## CaCu6Sn6 [Immm]
r2SCAN results
DOS at the Fermi level: 0.30 per eV per atom

## Mg6RhIr [Pmm2]
r2SCAN results
DOS at the Fermi level: 0.39 per eV per atom